Sr2BiNbS6 (P4/mmm, #123) by PBEsol (remark: doubtful: it includes the strain energy of another functional's geometry) -> ΔEf -1.09 eV atom⁻¹
TiW (P4/mmm, #123) by revPBE (remark: doubtful: it includes the strain energy of another functional's geometry) -> ΔEf 0.15 eV atom⁻¹
TiYAl2O6 (Imm2) by MACE-MPA-0+D3(BJ) (machine-learned potential) -> ΔEf -3.25 eV atom⁻¹
Mg3Mn2O7 (Cmc21) by PBE+U -> ΔEf -2.44 eV atom⁻¹
Pb4HgSnSe6 (P-3m1, #164) by r²SCAN+rVV10 -> ΔEf -0.54 eV atom⁻¹
Fe2PtNiB2 (Fmm2, #42) by PET-OMat-S (machine-learned potential) -> ΔEf -0.17 eV atom⁻¹
Co2MoSi3 (Pmc21) by PBE -> ΔEf -0.39 eV atom⁻¹
Mo3NbSe8 (Pmm2) by SCAN (remark: doubtful: it includes the strain energy of another functional's geometry) -> ΔEf -0.72 eV atom⁻¹